Simulation summary

LAK on r2SCAN geometries gives a Zn atom (with a share of the trapped electrons; neighbours O at 1.98, 1.98 and 2.16 Å; nearest metal Zn at 2.51 Å; 1.51 Å from the defect) at an O vacancy (charge 0; the missing O was bonded to 1 In and 3 Zn; nearest metals Zn at 1.5 Å, Zn at 1.6 Å, Zn at 1.6 Å, In at 2.4 Å and Zn at 3.6 Å) in a-In–Ga–Zn–O with cation ratio In:Ga:Zn = 1:1:4 (remark: such values missed their lab check; a learned potential made the glass) a C_Q (e²qQ/h) of ⁶⁷Zn of 26.5 MHz and an asymmetry parameter η of the electric field gradient tensor of 0.71.

LAK on r2SCAN geometries gives a Zn atom (bonded to 5 O; 3.27 Å from the defect) at an O vacancy with one H 3.1 Å away (charge -1; as H on metal; the missing O was bonded to 2 Ga and 1 Zn; the metals nearest to the vacant site are In at 1.8 Å, Zn at 2.1 Å, Ga at 2.7 Å, In at 3.0 Å and Ga at 3.1 Å) in a-In–Ga–Zn–O with cation ratio In:Ga:Zn = 1:1:2 (remark: such values missed their lab check; a learned potential made the glass; it may ionize in a larger cell; metals trap two of the electrons, and in HSE06 such forms are almost never as stable as charge +1) a C_Q (e²qQ/h) of ⁶⁷Zn of -23.0 MHz.